Calculations on an O atom (bonded to 3 In and 1 Zn; 3.24 Å from the defect) at interstitial H (charge -1; as a hydroxyl; nearest metals Zn at 2.4 Å, Zn at 2.5 Å, Zn at 2.7 Å, In at 3.2 Å and Ga at 3.3 Å) in low-density a-InGaZnO4 (ρ = 5.53 g/cm³) with HSE06 on r²SCAN geometries (remark: such values missed their lab check; a learned potential made the glass; it may ionize in a larger cell; metals trap two of the electrons, and in HSE06 such forms are almost never as stable as charge +1; includes a lasting rearrangement of the glass) yield a C_Q (e²qQ/h) of ¹⁷O of -2.82 MHz.
With LC-ωPBE-D3(BJ)/SMD//B3LYP-D4, we obtain for Zn–O cleavage by HF(aq) in Zn(OH)(H2O)2–OSn(OH)3 (In, Ga, Zn or Sn oxide model cluster, e.g. for IGZO or ITO) (3 additional explicit water molecules, 1 M etchant, pathway in which the metal first binds the incoming group) (remark: this method missed its lab check; the change with temperature is unreliable; the metal has fewer neighbors than in many solids, so may react far more easily than its film; the metal may hold too few waters; ωB97M-V's barriers on metals are below measured ones; forms with a further bridge, which can be much lower, were left out) a log10(k_Eyring/s⁻¹) per bond at 80 °C with 1 mol/L etchant of 6.1.
With BEEF-vdW on rev-vdW-DF2 geometries, we obtain for an ordered monolayer of the thiol C8H18S (R-SH → RS* + ½ H2, R = octyl) on W(110) (clean surface) (surface density 4.72 molecules per nm², 1 in each cell) (remark: not checked against measurements) a monolayer formation energy per molecule from the uncoated substrate and the vapor (negative values favorable) of -2.53 eV and a WF of the uncoated surface of 5.07 eV.
With harmonic transition-state theory on optB88-vdW//rev-vdW-DF2, we obtain for the reaction Mo(Cp)* → Mo* + (Cp)* on Mo(110) (remark: the same calculation in rev-vdW-DF2 missed its lab check on barriers) a log10 of the rate constant of the forward reaction in s⁻¹ at 200 °C of 11.4, a log10 of the rate constant of the forward reaction in s⁻¹ at 300 °C of 11.7, a log10 of the rate constant of the forward reaction in s⁻¹ at 400 °C of 11.8 and a log10 k_b (s⁻¹ per site, unit coverages) at 300 °C of 11.1.
With B3LYP-D4/C-PCM, we obtain for the first transition state in the aqueous cleavage of the Nb-N bond of NbO(OH)2-NHNbO(OH)2 (a cluster model of the oxidised surface of a nitride of Nb) by F⁻ (3 further explicit waters, etchant at 1 mol/L, a path on which the metal first binds the new group; at this point: Nb-F forms) a r(Nb–N_leaving) of 2.218 Å, an imaginary frequency magnitude of 89 cm⁻¹, a r(Nb–F, forming) of 3.032 Å and an entering group–reaction centre–leaving group angle of 89 °.
With rev-vdW-DF2//r²SCAN+rVV10, we obtain for NH adsorbate on non-crystalline SiO2 with an areal density of 4.1 OH groups per nm² (molecular adsorption, coverage 0.69 nm⁻²) (remark: the same calculation in r2SCAN+rVV10 missed its lab check; one small patch, and a learned potential made the glass; the surface is metastable, as it has a lower form; at best metastable, as a reacted form is lower in r2SCAN+rVV10) an adsorption energy, negative when adsorption is favourable of -0.35 eV.
With DFT-r2SCAN, we obtain for a free-standing (100) slab, 0.72 nm thick, of copper (Cu) [No. 225] (4-atomic-layer slab, ordered O adsorption on the top side at a coverage of 7.8 × 10¹⁴ atoms/cm², conduction along [011] at 300 K) (remark: not checked against measurements) a ballistic electrical conductance per unit transverse length of 7.54 G₀/nm, a specific ballistic conductance G_b/A of 0.817 ×10¹⁵ S/m², a specific ballistic conductance (G/A) divided by its bulk value of 0.695, a bulk-normalized conductivity (CRTA, same τ as bulk) of 0.546 and a G_bal/G_bal,clean along the same crystal direction of 0.665.
With CCSD(T)//PBE0-D3(BJ), we obtain for the gas-phase reaction Co(MeCp)(chd) + H2 → CoH(chd) + MeCpH (chd: 1,3-cyclohexadiene) (remark: not checked against measurements; a large T1 diagnostic) a ΔH_rxn at 298 K of 275.8 kJ mol⁻¹.
With DFT-r2SCAN, we obtain for a substitutional Hg impurity at the Si site in zinc-blende SiGe (ordered alloy, total magnetic moment 1 μB for q = -1 and 0 μB for q = -2) (remark: less sure for a partly filled level) a mass-weighted displacement ΔQ between charge states -1 and -2 of 1.19 amu^½ Å and a max. atomic displacement, -1/-2 of 0.04 Å.
With DD-PBE0 on HSE06 geometries, we obtain for Mo on Hf's site in monoclinic HfO2 [P21/c] (charge +1, spin 1/2, about C1 symmetry, nucleus: O with 1 Mo at 2.09 Å and 3 Hf at 2.19 to 2.30 Å, 2.09 Å from the atom with the most spin) an a_iso(¹⁷O) of 0.37 MHz, a ¹⁷O anisotropic HFCC A_aniso (A∥ = A_iso + 2A_aniso) of -5.60 MHz, a C_Q(¹⁷O) of -2.96 MHz and a local spin population from Voronoi analysis of 0.031 electrons.
With RPBE ΔSCF on r²SCAN+rVV10 geometries, we obtain for an O atom (in HO2; bonded to O, and to Ti of the surface) of reacted O2 (turned into HO2 (with H from the slab, on Ti)) on O-terminated TiN(111) (1 ML of O on the sites of the next N layer, with H on one third of the O atoms) (coverage = 1.08/nm2) (remark: its lab check passed, but had no case like this; an idealized termination; other products may be lower) an E_B(O 1s) (E_F = 0, calibrated to one experimental line) of 531.62 eV.
With DFT (LDA), we obtain for Y-substituted rutile TiO2 (8-f.u. supercell, 2 Y_Ti, 1 oxygen vacancy) (+2% biaxially strained (110) film, most stable arrangement identified, orthorhombic Imm2, axes as in ideal rutile, taking a ≤ b) (remark: not checked against measurements; for one orientation of the dopants; undoped rutile TiO2 comes out much too soft; includes local shifts around the defects) a mean Ti polar displacement ⟨u_a⟩ of 0.067 Å, an average polar displacement of Ti along b of 0.067 Å, a c component of the average Ti polar displacement of 0.000 Å and an ionic polarisation (point-charge model, formal valences) of 8.8 μC/cm².
With PBE0-D4//rev-vdW-DF2, we obtain for the sublimation 1/2 Ga2(C2H7N2)2(Me)4(s) → GaC4H13N2(g) (C2H7N2 has SMILES CN(C)[NH-]) (crystal of discrete molecules packed in P-1, 1 f.u. in the primitive cell) (remark: the same calculation in rev-vdW-DF2 missed its lab check on differences between like compounds) a static sublimation energy without vibrational contributions of 141.1 kJ mol⁻¹ and a Δ_subH at 298 K of 133.3 kJ mol⁻¹.
Calculations on a Si dangling bond (backed by two Si and one Ge) near the interface of SiO2 on Si0.5Ge0.5(001) strained to Si (0.8 Å into the Si0.5Ge0.5 from interface 2, total charge 0, reaction: Si• + H2 → Si-H + H) with DFT-r2SCAN (remark: one path at one site in one model; the released atom ends up bonded, not free; only H's modes are counted; the same calculation in HSE06 missed its lab check) yield a ZPE correction to E_a,fwd with ordinary hydrogen (protium) of -0.115 eV, a change in forward barrier height due to zero-point energy, deuterated of -0.081 eV, a zero-point correction to the reverse barrier with hydrogen of -0.183 eV, a ΔZPE‡_rev (D) of -0.129 eV, a ZPE correction to ΔE_rxn with ordinary hydrogen (protium) of 0.068 eV and a change in reaction energy due to zero-point energy, deuterated of 0.048 eV.
Calculations on an O atom (bonded to 1 In, 1 Ga and 1 Zn at 1.83 to 2.14 Å) in amorphous In-Ga-Zn-O (In:Ga:Zn = 4:1:1) (pristine structure from quench run 4) with LAK on r²SCAN geometries (remark: such values missed their lab check; a learned potential made the glass) yield a C_Q (e²qQ/h) of ¹⁷O of 4.64 MHz.
Calculations on the reaction C4H9S* + H2 → BuSH + H* at a full inhibitor layer of butanethiol (bound by BuSH + OH* → C4H9S* + H2O; 3.0 per nm²) on hydroxylated m-ZrO2(-111) surface (4.5 bridging OH/nm²) (1.33 nm² periodic slab model) with r²SCAN+rVV10 (remark: the reference surface relaxed to a lower form; the surface rearranged as it relaxed) yield a Bader atomic charge of the S atom taking part in the reaction, at the transition state of -0.15 e.
Calculations on SiI2* on Si-terminated IrSi(011) (setting with b < a < c) with optB88-vdW//rev-vdW-DF2 (remark: the same calculation in rev-vdW-DF2 missed its lab check on binding energies) yield an adsorption free energy in the harmonic approximation at 200 °C and 10 Pa of -1.87 eV, an adsorption free energy in the harmonic approximation at 300 °C and 10 Pa of -1.59 eV and an adsorption free energy in the harmonic approximation at 400 °C and 10 Pa of -1.32 eV.
Calculations on Br adlayer on the mixed Al/Sc-terminated Al3Sc(111) surface (periodic surface cell of 1.16 square nanometres) with rev-vdW-DF2 yield a surface work function at 6.9 adsorbates/nm² of 4.78 eV, a Δq_Bader per adsorbate (mean, negative for electron gain) at 6.9 nm⁻² of -0.73 e, a surface work function at 7.7 adsorbates/nm² of 4.85 eV, a Δq_Bader per adsorbate (mean, negative for electron gain) at 7.7 nm⁻² of -0.71 e, a surface work function at 10.3 adsorbates/nm² of 4.87 eV and a Δq_Bader per adsorbate (mean, negative for electron gain) at 10.3 nm⁻² of -0.70 e.
With ωB97M(2)//PBE0-D3(BJ), we obtain for the gas-phase reaction [Sr(OEt)2]2 → 2 Sr(OEt)2 (remark: not checked against measurements) a ΔH_diss at 298 K of 247.2 kJ mol⁻¹.
Calculations on Si randomly substituted for Mo in molybdenum disilicide (MoSi2) [No. 139] (12.2 defects per 100 lattice sites, i.e. 37% of the Mo sublattice) with r²SCAN on PBEsol geometries (remark: the lattice partly rebuilt itself on relaxing) yield a g(E_F), electronic density of states per atom at the Fermi level of 0.30 states/(eV atom).
Calculations on the reaction SiH4(g) + H* → SiH3* + H2(g) (exchange with a surface group; the molecule's Si atom gives one of its own H atoms to the leaving group, and takes the surface's) at a surface Si atom on strained Si(001)-2x1:H (+3.0% in-plane, negative for compression) (2.51 nm² simulation cell) with rev-vdW-DF2//r²SCAN+rVV10 (remark: not checked against measurements) yield a transition-state energy relative to the adsorbed state of 2.21 eV, an E_TS relative to separated reactants of 1.99 eV, a reverse activation barrier measured from the adsorbed final state of 2.22 eV and an overall activation energy, largest rise from any state to a later one, with desorption included of 2.21 eV.
Calculations on aqueous acid attack by H3O⁺ on cluster-modeled SnO2 (Sn(OH)3-OSn(OH)3) with hydrolytic Sn-O bond rupture (hydrolysis reaction, 3 additional explicit waters, etchant concentration 1 mol/L) with r²SCAN-D4/SMD//B3LYP-D4 (remark: this method missed its lab check; the metal has fewer neighbors than in many solids, so may react far more easily than its film; the metal may hold too few waters; ωB97M-V's barriers on metals are below measured ones; forms with a further bridge, which can be much lower, were left out) yield a ΔG‡(25 °C, largest rise from reactants or any earlier minimum) of 46.9 kJ mol⁻¹ and a log10(k_Eyring/s⁻¹) per bond at 25 °C with 1 mol/L etchant of 4.6.
With RPBE, we obtain for Ir on Ru's site in B2 RuAl [Pm-3m] (remark: not checked against measurements) a relaxation volume of 0.0 Å³, a rate of change of formation energy with (001) in-plane biaxial tensile strain of 0 meV/% and a slope of defect formation energy vs. axial tensile strain, uniaxial stress in the [100] direction of 0 meV/%.
Calculations on a Ga atom (with a share of the trapped electrons; neighbours O at 1.85, 1.90 and 1.94 Å; nearest metal Ga at 2.54 Å; 1.61 Å from the defect) at an O vacancy (charge 0; the missing O was bonded to 1 In and 2 Ga; nearest metals Ga at 1.6 Å, Ga at 1.6 Å, In at 2.7 Å, Ga at 3.2 Å and Zn at 3.3 Å) in amorphous In-Ga-Zn-O (In:Ga:Zn = 2:1:2) with r²SCAN ΔSCF (remark: not checked against measurements; a learned potential made the glass) yield a Ga 2p core-level binding energy shift relative to the Ga average in the defect-free film of -0.27 eV.